DFT results

- zinc blende gallium monoarsenide, Zr at the Ga position, most favourable atomic arrangement for each defect charge: DFT-HSE06 change in formation energy at a hydrostatic volume change of -1.5% (charge 0) 95 meV, change in formation energy at a hydrostatic volume change of +1.5% (charge 0) -91 meV, change in formation energy at -2% biaxial strain in the (001) plane in the most favourable orientation (charge 0) 70 meV, change in formation energy at +2% biaxial strain in the (001) plane in the most favourable orientation (charge 0) -198 meV, change in formation energy at -1% strain under uniaxial stress along [110] in the most favourable orientation (charge 0) 18 meV, change in formation energy at +1% strain under uniaxial stress along [110] in the most favourable orientation (charge 0) -45 meV